Calculated properties

[GGA-PBEsol] SiO2(101) (α-cristobalite, 4.9 single silanols/nm²), band of the Hf-O stretch of OH bonded to Hf (the highest in wavenumber of 3 such; one mode per cell) at the reacting site after the step O-Hf(C5H5)(OH)2* + H2O → O-Hf(OH)3* + CpH (earlier: HfCp(NMe2)3 binds at O-H and loses NMe2 as HNMe2, then H2O replaces the grafted group's NMe2 with OH, releasing HNMe2 (twice)), 1.6 nm² surface cell (remark: the product may have lower forms): mean length of the bonds involved in the stretch = 1.906 Å